## CoPd2Al3 (P4/mmm)
PET-OMat-S (machine-learned potential) results
lowest zone-center optical phonon frequency (negative if imaginary): 80.67 cm-1

## SrIrZnSn (R3m)
MACE-MPA-0 (machine-learned potential) results
lowest zone-center optical phonon frequency (negative if imaginary): 73.32 cm-1

## Pb2SnSSe2 (Imm2)
DFT (PBEsol) results
lowest zone-center optical phonon frequency (negative if imaginary): 31.60 cm-1

## ScSbSe3 (R3m)
DFT-LDA results
lowest zone-center optical phonon frequency (negative if imaginary): 59.36 cm-1

## Sr2CdTeO6 (C2/m)
SevenNet-0+D3(BJ) (machine-learned potential) results
lowest zone-center optical phonon frequency (negative if imaginary): 76.30 cm-1

## Hf2NbVN4 (Cm)
PET-OMat-S (machine-learned potential) results
lowest zone-center optical phonon frequency (negative if imaginary): 120.3 cm-1

## TaPt2Pd (Pmmn)
PET-OMAD-S (machine-learned potential) results
lowest zone-center optical phonon frequency (negative if imaginary): 90.24 cm-1

## Sc2CrH6 (Fm-3m)
DFT (PBEsol) results
lowest zone-center optical phonon frequency (negative if imaginary): 227.5 cm-1

## LaSc2Al3 (P4/mmm)
DFT (PBEsol) results
lowest zone-center optical phonon frequency (negative if imaginary): 97.92 cm-1

## V5Mn6Si (Cmmm)
PET-OMat-S (machine-learned potential) results
lowest zone-center optical phonon frequency (negative if imaginary): 168.9 cm-1

## V7Ge (I4/mmm)
DFT (PBEsol) results
lowest zone-center optical phonon frequency (negative if imaginary): 126.6 cm-1

## CaCuBi (F-43m)
PET-MAD-S 1.6 (machine-learned potential) results
lowest zone-center optical phonon frequency (negative if imaginary): 120.6 cm-1

## Au4Cu (I4/m)
DFT (PBEsol) results
lowest zone-center optical phonon frequency (negative if imaginary): 60.42 cm-1

## Sr2PtZn (P21/m)
SevenNet-0 (machine-learned potential) results
lowest zone-center optical phonon frequency (negative if imaginary): 39.41 cm-1

## CoNiB (Fdd2)
PET-OMat-S (machine-learned potential) results
lowest zone-center optical phonon frequency (negative if imaginary): 92.22 cm-1

## La5CS4 (I4/m)
DFT (PBEsol) results
lowest zone-center optical phonon frequency (negative if imaginary): 43.64 cm-1

## Ni2AuZn (Pmmn)
DFT (PBEsol) results
lowest zone-center optical phonon frequency (negative if imaginary): 73.92 cm-1

## Ti3SiC (Pnma)
PET-OMAD-S (machine-learned potential) results
lowest zone-center optical phonon frequency (negative if imaginary): 118.0 cm-1

## MnCo3Al2 (P4/mmm)
PET-OMat-S (machine-learned potential) results
lowest zone-center optical phonon frequency (negative if imaginary): 153.4 cm-1

## WIr3Co2 (C2/m)
SevenNet-l3i5 (machine-learned potential) results
lowest zone-center optical phonon frequency (negative if imaginary): 48.99 cm-1

## La4Y4Sc (I4/mmm)
PBEsol+SOC results
lowest zone-center optical phonon frequency (negative if imaginary): 59.08 cm-1

## AcScTeO6 (P312)
MACE-MPA-0 (machine-learned potential) results
lowest zone-center optical phonon frequency (negative if imaginary): 101.1 cm-1

## Hg2Zn3Se3Te2 (R3m)
Stillinger-Weber (force field) results
lowest zone-center optical phonon frequency (negative if imaginary): 26.79 cm-1

## Ti5VRh6 (Immm)
PET-OMat-S (machine-learned potential) results
lowest zone-center optical phonon frequency (negative if imaginary): 89.81 cm-1